Calculated properties

Within r2SCAN+rVV10, NaCoF6 (R-3, #148) (same cell size and shape as NaIrF6) is found to have an average DOS within approximately ±0.2 eV of the Fermi level of 0.634 states/eV per atom, a spin polarisation in the vicinity of the Fermi level of -100 % and a maximum site-projected spin moment of 1.408 μ_B. Bi2VSbO8 (I-4) (at 20 GPa) was studied in r2SCAN+D3(BJ)-ATM, where its mean high-frequency relative permittivity equals 6.340, its n_∞ (orientational average) equals 2.518 and its birefringence (n_e − n_o) equals -0.103. Ag4S3O3 (P1, #1) was studied in DFT (r2SCAN), where its cell volume per atom equals 16.8 Å³ per atom. Li2AgPS4 (I-42m) was studied in optB88-vdW, where its calculated minimum vertical band gap equals 2.562 eV. Within AK13, Zn2SnSiAs4 (I-42m) is found to have a calculated minimum vertical band gap of 0.769 eV. Within hybrid DFT (HSE06), ZnPb2HgS4 (P-42m, #111) is found to have a calculated minimum vertical band gap of 1.852 eV. Within DFT (r2SCAN), Mn2B (I4/mcm, #140) (+2% (100) biaxial strain, out-of-plane dimension fixed) is found to have a frequency of the lowest Γ-point optical mode (negative values denote imaginary frequencies) of 203.3 cm^-1. Within DFT (r2SCAN), BaAl2O4 (P6322, #182) ([1-100] axis strained uniaxially by -0.75%) is found to have a frequency of the lowest Γ-point optical mode (negative values denote imaginary frequencies) of 63.73 cm^-1. Within WC, HfZrAl2 (Amm2, #38) is found to have an average DOS within approximately ±0.2 eV of the Fermi level of 0.662 states/eV per atom and a mean magnitude of the group velocity on the Fermi surface of 4.227 10⁵ m/s. Within DFT-PBEsol, Ba2HfTaO6 (Fm-3m, #225) (remark: without LO-TO splitting) is found to have a highest phonon wavenumber at q = 0 (without LO–TO splitting) of 777 cm^-1. AsSb3Se4Te2 (Pm, #6) was studied in HSE06+D3(BJ), where its electron band mass equals 0.13 m₀. Within optB88-vdW, AlGa3Sb3P (R3m, #160) is found to have an incompressibility of 50 GPa. GeSi4C5 (Imm2, #44) was studied in DFT-PBEsol, where its heat of formation equals -0.14 eV/atom. Within DFT-PBEsol, BaGaGe (P-6m2, #187) is found to have a calculated VBM–CBM gap of 0.00 eV. GdSeF (P4/nmm) (on the lattice of GdSF) was studied in PBEsol+U, where its calculated VBM–CBM gap equals 0.28 eV. Zr4CN (Cmmm, #65) was studied in MS1, where its cell volume per atom equals 16.6 Å³ per atom.